Simulation summary

When ZnHg4S2Se3 [F222] is calculated with r2SCAN, the mean atomic volume is 26.7 Å³ per atom.